Simulation summary

orthorhombic In2CdMgAs2Te2 (space group Pmn21) by DFT-HSE06 -> calculated energy band gap 1.04 eV
orthorhombic K2C6ON8 (space group Fddd) by DFT-HSE06 -> calculated energy band gap 3.27 eV
β-Ga2O3 (space group C2/m) by DFT-HSE06 -> calculated energy band gap 4.18 eV [experiment: band gap 4.8 eV (β, 298 K)]
rhombohedral LaGe30MoTe32 (space group R3m) by r2SCAN+rVV10 -> calculated energy band gap 0.00 eV
Nd2NiGe3 (space group Imm2) by DFT-r2SCAN (remark: 4f levels left out) -> calculated energy band gap 0.00 eV
tetragonal Al2ZnSiP4 (space group I-42m) by DFT-r2SCAN -> calculated energy band gap 1.76 eV
orthorhombic Ca2TeO5 (space group Pnma) by DFT-HSE06 -> calculated energy band gap 3.85 eV
cubic VAsO4 (space group P213) by evGW0 -> calculated energy band gap 5.57 eV
orthorhombic antimony (space group Cmce), NM calculation by r2SCAN+rVV10 -> calculated energy band gap 0.00 eV [experiment: Sb (amorphous): band gap 0.1 eV]
trigonal Cd2Ca4As2Te3 (space group P-3m1) by DFT-HSE06 -> calculated energy band gap 1.51 eV
tetragonal lead(II,IV) oxide by DFT-HSE06 -> calculated energy band gap 2.17 eV [experiment: band gap 2.14 eV (red lead)]
rhombohedral Sr10Sb2Te7 (space group R-3m) by DFT-HSE06 -> calculated energy band gap 1.79 eV